## Ag2B2S3Se [C2]
LDA results
calculated maximum gap around the Fermi energy: 1.782 eV
calculated HOMO-LUMO gap: 1.782 eV

## Y2CdGe2 [P4/mbm], Sn substituting for Ge, 1 in 12
optPBE-vdW results
remark: doubtful: it includes the strain energy of another functional's geometry
ΔE_sub: 0.55 eV

## Sn3Te4 [R-3m], neutral Te interstitial, 28-atom cell, Sn-rich
LDA results
remark: doubtful: it includes the strain energy of another functional's geometry
E_form: 0.27 eV

## Fe4As4TeSe3 [P1]
mBEEF results
remark: doubtful: it includes the strain energy of another functional's geometry
ΔE_mix vs. P21/c FeAsTe and P21/c FeAsSe: 16.32 meV per atom

## YCuO2 [C2/m]
HSE06 results
average volume per atom: 15.3 A^3/atom

## Sn4PSe3 [I4/mmm]
r²SCAN results
electronic DOS in a window of about ±0.2 eV centered on the Fermi energy: 0.368 states/eV per atom

## (110)-oriented ZnIr2V surface [P4/mmm, tetragonal], slab thickness = 9.9 Å
r²SCAN results
mean nearest-neighbour distance: 2.537 angstrom
distance between the top and bottom atomic planes of the slab: 8.373 angstrom
shortest interatomic distance d_min: 2.430 angstrom

## (001)-oriented InBa4O surface [I4_1/a, tetragonal], slab thickness = 13.5 Å
HSE06 results
electron work function: 2.02 eV

## dicalcium germanate (Ca2GeO4) [Fddd, orthorhombic], antimony replacing germanium, sublattice concentration 1/6
rev-vdW-DF2 results
net spin magnetic moment per cell: 0.959 Bohr magnetons
largest on-site spin moment: 0.144 Bohr magnetons

## Ti2Ba3O6 [I4/mmm, tetragonal], tin replacing titanium, sublattice concentration 1/6
HSE06 results
ΔE_sub: 3.27 eV

## BiSrO3 [C2/m, monoclinic]
SCAN+rVV10 results
remark: doubtful: the result may owe much to the strain of another method's geometry
calculated band gap: 0.66 eV

## AuAg4MgCa [I-4m2, tetragonal]
r²SCAN results
average volume per atom: 19.6 A^3/atom

## Y4SnN2S [P-6m2], neutral N vacancy, 32-atom cell
mBEEF results
electronic DOS in a window of about ±0.4 eV centered on the Fermi energy: 0.384 states/eV per atom

## Pt3Ag2Cu2 [P-1]
HSE06 results
calculated band gap: 0.00 eV

## (100)-oriented BiSO surface [I4/mmm, tetragonal], slab thickness = 7.8 Å
PBEsol results
valence band maximum below the vacuum level: 4.58 eV

## (010)-oriented BeRbCl3 surface [Cmc2_1, orthorhombic], slab thickness = 6.9 Å
TASK results
valence band maximum below the vacuum level: 7.10 eV

## HfBaAs2O8 [P-3, trigonal]
vdW-DF2 results
calculated maximum gap around the Fermi energy: 4.118 eV
calculated HOMO-LUMO gap: 4.118 eV

## Zn2La5Te [I4/mcm, tetragonal], neutral native tellurium interstitial, supercell of 32 atoms
TM results
electronic DOS in a window of about ±0.4 eV centered on the Fermi energy: 1.037 states/eV per atom

## (100)-oriented AlGa4As5 surface [Imm2, orthorhombic], slab thickness = 6.0 Å
PBEsol results
specific surface energy: 0.77 J/m²

## ZnSnSeTe [P6_3mc, hexagonal]
r²SCAN-L results
electron effective mass m*: 0.51 m0

## TiCoNi2Si2 [P21/m], (100) surface, 11.4 Å film
r²SCAN results
mean nearest-neighbour distance: 2.288 angstrom
distance between the top and bottom atomic planes of the slab: 10.10 angstrom
shortest interatomic distance d_min: 2.191 angstrom

## (11-20)-oriented Al6CuAgNi2 surface [P3m1, trigonal], slab thickness = 4.1 Å
r²SCAN results
electronic DOS in a window of about ±0.2 eV centered on the Fermi energy: 0.534 states/eV per atom

## Pt3Ti2 [Cmcm, orthorhombic]
PBEsol results
ΘD (elastic): 284.4 K

## PdLaGeP [P4/nmm, tetragonal]
vdW-DF-cx results
electronic DOS in a window of about ±0.2 eV centered on the Fermi energy: 0.511 states/eV per atom